DFT results

IrCu3 [P63/mmc] / DFT-r2SCAN / formation enthalpy: 0.1 eV atom⁻¹
Sn2GeSi9 [P3m1], +2.4% [0001] uniaxial strain / SevenNet-l3i5 (machine-learned potential) / total energy per atom referenced to zero strain: 4.014 meV atom⁻¹ / applied uniaxial stress (σ > 0 for tension): 2.315 GPa
ZrTi5O3 [P31m] / SevenNet-0 (machine-learned potential) / volume per atom: 13 Å3/atom
CaAg2GeS4 [I222] / DFT-r2SCAN / electron band mass: 0.27 m₀
ordered Cs0.5K0.5NbO3 [R3m] / WC / theoretical E_g: 2.8 eV
Sr2CaSe3 [P-3m1] / DFT-r2SCAN / theoretical E_g: 2.6 eV
MgHfPtZn [F-43m], -0.75% biaxial strain in the (001) plane / TM / volume per atom: 16 Å3/atom
LuO3 [Cmcm], biaxial ε_∥ = +1%, (001) plane / DFT-r2SCAN / d_max from Lu to its first coordination shell: 2.194 Å / out-of-plane strain ε_⊥ for the (001) orientation: -0.736 %
ScTiN [P-6m2], constrained to the ScZrN lattice / DFT-r2SCAN (remark: without LO-TO splitting) / top zone-centre optical mode: 534 cm^-1
Mg2Nb2Zr [I4/mmm] / vdW-DF3-opt1 / theoretical E_g: 0.0 eV
Li3GdAs2 [P-3m1] / DFT-r2SCAN (remark: without LO-TO splitting) / top zone-centre optical mode: 440 cm^-1
In4GaAsSb4 [R3m], at 3 GPa / DFT-r2SCAN / volume strain ε_V: -5.439 %